Simulation summary

With DFT (PBE), we obtain for ZrSbH3 [Cmcm] a density of states within about 0.2 eV of the Fermi energy of 0.231 states/eV per atom. With DFT-LDA, we obtain for tetragonal CuTi [P4/nmm, #129] (-4.5% biaxial strain in the (001) plane) a strain along the (001) plane normal of 6.878 %. Calculations on a two-dimensional structure of gallium(II) sulfide (+3.6% biaxial strain in its plane) with r2SCAN+SOC (remark: without LO-TO splitting) yield a highest phonon wavenumber at q = 0 (without LO–TO splitting) of 340 cm⁻¹. Calculations on Na2NiO2 [Immm] (+3% uniaxial strain along [100]) with DFT-LDA yield an E_strain of 7.590 meV atom⁻¹ and a uniaxial stress (+ tensile, − compressive) of 7.121 GPa. Calculations on monoclinic Fe2NiRb4O6 [C2/m, #12] with PBE+U yield a heat of formation of -1.51 eV atom⁻¹. Calculations on monoclinic WCa2N2 [C2/m, #12] with DFT (r2SCAN) yield a density of states within about 0.2 eV of the Fermi energy of 0.369 states/eV per atom. With DFT (r2SCAN), we obtain for indium nitride (-1.5% biaxial strain in the (0001) plane) (remark: doubtful: the gap is so narrow that the bands may be crossed or inverted) a computed direct band gap of 0.057 eV. When unstrained InN (wurtzite, P63mc) is measured, the band gap is 0.7 eV (298 K, approximate). Calculations on orthorhombic TaBiSr2O6 [Pmm2, #25] (at 2 GPa) with DFT (PBEsol) yield a longest Sr–X distance (X = first-shell neighbor) of 2.996 Å and a change in cell volume of -3.059 %.